At the HSE06 on r2SCAN geometries level, an O atom (bonded to 1 In and 2 Ga; 3.29 Å from the defect) at an O vacancy holding one H (charge +1; as H on metal; the missing O was bonded to 2 In and 1 Ga; nearest metals Ga at 1.9 Å, In at 2.0 Å, In at 2.4 Å, Ga at 3.3 Å and Zn at 3.4 Å) in amorphous InGaZnO4 (cooled at 3 K/ps) (remark: such values missed their lab check; a learned potential made the glass) shows a C_Q (e²qQ/h) of ¹⁷O of 6.22 MHz.